First-principles data

HSE06 + SOC predicts that holes in TlCu3Se2 (C2/m) has a highest power factor over relaxation time (300 K) of 11 ×10¹⁰ W/(m K² s), a highest power factor over relaxation time (600 K) of 22 ×10¹⁰ W/(m K² s) and a highest power factor over relaxation time (900 K) of 33 ×10¹⁰ W/(m K² s).